Compound  Symmetry  Case  Functional  Phonon-limited resistivity at 300 K [μΩ cm]
Y2Pt2Ag intermetallic  Immm, orthorhombic  at the lattice parameters of Y2Pt2Cu  PBEsol  25.6
RuNi2Cu intermetallic  P-6m2, hexagonal  uniaxial strain ∥ [1-100]: -1.5%  r2SCAN  9.6